Simulation summary

According to DFT-PBEsol, cubic Cu3AsSe4 (No. 215) has a B_0 of 73 GPa.
At the DSH level, monoclinic Ba2HgO2Br2 (No. 12) (+1.2% strain applied along the [001] axis) shows a calculated E_g (direct) of 6.448 eV.
According to optB88-vdW, tetragonal ZrNb2Al (No. 123) has a volume per atom of 19 Å³/atom.
According to DFT-r2SCAN, Sc2Ni4BCSi2 (Amm2) has a ΔH_f of -0.6 eV/atom.
At the Buckingham (force field) level, TiO2(B) (C2/m) (-0.5% uniaxial strain along [010]) shows a strain energy of 0.282 meV atom⁻¹ and a σ (uniaxial, tension positive) of -1.520 GPa.
At the DFT-r2SCAN level, tetragonal ZrNbCN (No. 123) shows a B_0 of 282 GPa.
According to r²SCAN+D3(BJ)-ATM, cubic Ba2RuInO6 (No. 225) (remark: not the ground state) has a magnetization M of 0.3 μB/atom.
At the PET-MAD-S 1.6 (machine-learned potential) level, La2In3Ge (Pmm2) shows a ΔH_f of -0.7 eV/atom.